Simulation summary

hexagonal Pt$_3$Ni$_3$GeSi$_2$ (space group P$\bar{6}$2m) by r2SCAN meta-GGA -> ΔH$_f$ -0.54 eV per atom
hexagonal Zr$_2$Y$_3$Si$_3$ (space group P6$_3$/mcm) by GGA-PBE -> calculated band gap 0.00 eV
orthorhombic iron disilicide (FeSi$_2$) (space group Cmcm) by r2SCAN meta-GGA -> modulus of rigidity (G) 126 GPa, Young's modulus E 311 GPa [experimental value: FeSi2 (Cmce): Young's modulus = 205 GPa]
trigonal ScLiP$_2$Se$_6$ (space group P$\bar{3}$1c) by HSEsol -> magnetic moment 0.00 μB/atom
orthorhombic BeMnTa (space group Cmcm) by r2SCAN meta-GGA -> magnetic moment 0.00 μB/atom
orthorhombic ThPbF$_6$ (space group Cmme) by r2SCAN+rVV10 -> ΔH$_f$ -3.75 eV per atom
monoclinic barium tellurate (BaTeO$_4$) (space group C2/c) by AFQMC on cohesion (with the RPA's size correction) -> atomisation energy per atom calculated with AFQMC 4.49 eV per atom, proportion of the cohesion energy arising from correlation effects 51 %
tetragonal CdAg$_2$O$_2$ (space group P4$_1$2$_1$2) by HSE06 hybrid DFT -> calculated direct band gap 1.12 eV
orthorhombic CoNpGe (space group Pnma) by r2SCAN meta-GGA -> maximum magnetic moment on an individual atom 3.53 μ_B, net magnetization 0.57 T, magnitude of the spin polarization at the Fermi level 30 %
orthorhombic Cu$_2$Mg$_2$SbP (space group Pmc2$_1$) by r2SCAN meta-GGA -> ΔH$_f$ -0.35 eV per atom
triclinic TlSbSe$_2$ (space group P$\bar{1}$) by HSE06 hybrid DFT -> calculated direct band gap 1.43 eV, bandgap calculated with spin–orbit coupling (SOC) 1.27 eV [experimental value: TlSbSe2 (monoclinic, P21): band gap = 0.82 eV (single crystal)]
LiBiTe2 (space group Fd-3m) by r2SCAN+rVV10 -> calculated band gap 1.58 eV
orthorhombic CaNa$_2$O$_2$ (space group Pnma) by r2SCAN meta-GGA -> ΔH$_f$ -1.99 eV per atom
monoclinic Li$_8$O$_7$B$_2$ (space group C2/c) by HSE06 hybrid DFT -> calculated band gap 6.25 eV
rhombohedral LaNa$_3$I$_3$Br$_3$ (space group R3) by r2SCAN+rVV10 -> D$_{calc}$ 3.89 g cm⁻³, energy above the convex hull of competing phases 60 meV atom⁻¹, cohesive energy E$_c$ 3.39 eV per atom
monoclinic Al$_3$PSe$_3$ (space group Cm) by DD-RSH-CAM with spin-orbit coupling -> calculated band gap 2.36 eV